First-principles data

Q: What does r2SCAN meta-GGA give for a Zn atom (with a share of the trapped electrons; neighbours O at 1.94 and 1.94 Å; nearest metal Ga at 2.47 Å; 1.29 Å from the defect) at an O vacancy (charge 0; the missing O was bonded to 1 Ga and 2 Zn; nearest metals Zn at 1.3 Å, Ga at 1.6 Å, Zn at 2.2 Å, Zn at 3.4 Å and Ga at 3.4 Å) in amorphous oxide of Ga and Zn in the atomic ratio 1:2 (remark: not checked against measurements; a learned potential made the glass; with the core hole its sign may differ)?
A: The initial-state Zn 1s binding energy relative to the average for zinc in the defect-free film is 0.69 eV and the defect-induced initial-state shift in the Zn 1s binding energy of the same atom is 1.22 eV.

Task: estimate the r2SCAN meta-GGA result for a Zn atom (bonded to 4 O; 2.49 Å from the defect) at an O vacancy (charge +2; the missing O was bonded to 4 Zn; nearest metals Zn at 2.0 Å, Zn at 2.1 Å, Zn at 2.3 Å, Zn at 2.5 Å and Zn at 3.5 Å) in amorphous In-Zn oxide (In:Zn = 1:2) (remark: not checked against measurements; a learned potential made the glass; includes a lasting rearrangement of the glass; without the cell's charged background, about 0.2 eV higher per unit of positive charge; with the core hole its sign may differ).
Answer: initial-state Zn 1s binding energy relative to the average for zinc in the defect-free film 0.18 eV and defect-induced initial-state shift in the Zn 1s binding energy of the same atom 0.30 eV